otherwise H-covered 4H-SiC(000-1) with bilayer steps, reaction CH3* + H* → CH2* + H2(g) (elimination from an adsorbed fragment; the group's H leaves with the other site's H, and its C atom bonds to that site) at two neighbouring atoms of a step's edge (Si-CH3 and Si-H), 2.62 nm² cell by r2SCAN+rVV10 => zero-point correction to the activation barrier -0.20 eV, zero-point correction to the reaction energy (to the separated products) -0.25 eV
unmodified ($\bar{1}$11) face of monoclinic-phase HfO$_{2}$, etch step NF3(g) → F (on 1 Hf) + NF2 (on 1 Hf) (NF3 breaking its N-F bond), 1.31 nm² cell by r2SCAN+rVV10 => zero-point correction to the activation barrier (from the adsorbed state) -0.06 eV, zero-point correction to the transition-state energy (relative to the separated reactants) -0.02 eV, zero-point correction to the adsorption energy before reaction 0.04 eV, zero-point correction to the reaction energy (from the separated reactants to the product) 0.00 eV